First-principles data

gas-phase dissociative ionization e⁻ + GeHMe3 → GeMe3 + H⁺ + 2 e⁻; PBE0-D3(BJ)//ωB97X-D3(BJ) (remark: not checked against measurements); thermodynamic energy threshold E_thr at 0 K: 17.13 eV